Calculated properties

Crystal	Space group	System	Theory	Remark	Result	observed
NiCu6	R-3	-	EAM (force field)	-	modulus of rigidity (Hill average) 55.08 GPa; isotropic Young's modulus in the Voigt–Reuss–Hill (VRH) scheme 145.6 GPa; elastic tensor component C11 229.8 GPa; elastic tensor component C12 98.32 GPa; elastic tensor component C13 79.71 GPa; elastic tensor component C33 247.1 GPa	-
BaPdSn3	I4mm, #107	-	HSE06	doubtful: it includes the strain energy of another functional's geometry	E_f -0.72 eV atom⁻¹	-
HgZn3S2Se2	Pmm2, #25	-	r²SCAN	-	incompressibility 67 GPa	-
Nb2MoNi	Fm-3m, #225	-	PET-OMat-S (machine-learned potential)	-	modulus of rigidity (Hill average) 50.25 GPa; isotropic Young's modulus in the Voigt–Reuss–Hill (VRH) scheme 138.1 GPa; elastic tensor component C11 224.3 GPa; elastic tensor component C12 162.1 GPa; elastic tensor component C44 69.33 GPa; Poisson's ratio νH in the Hill approximation 0.374	-
Al2B4N3As3	Amm2, #38	on the lattice of Ga2B4N3As3	r2SCAN+D3(BJ)	-	nearest-neighbor distance averaged over all atoms 1.706 Å; first-shell ⟨d⟩ at the Al site 1.791 Å	-
ZrTiSe4	P2/m	-	RPA@r2SCAN	-	E_f -1.33 eV atom⁻¹	-
RuPt2AgIr4	R-3m, #166	-	MACE-MPA-0 (machine-learned potential)	without LO-TO splitting	ω_max(Γ) 164 cm-1	-
V10MnCuSi4	I-42m, #121	at 10 GPa	BEEF-vdW	-	V/N 12.1 Å3/atom	-
Co5In2Ni	R3m, #160	on the lattice of Co5Pd2Ni	WC	-	magnetic moment 0.95 μB per atom	-
VTaSe4	P2/c, #13	-	HSE06	-	magnetic moment 0.34 μB per atom	-
C6H4F4Br2P2	P-1, #2	at 1.5 GPa	LDA	-	calculated band gap 2.39 eV	-
Zr2Si	I4/mcm, #140	-	LDA	-	calculated band gap 0.00 eV	band gap 0 eV (tetragonal, metallic, no gap)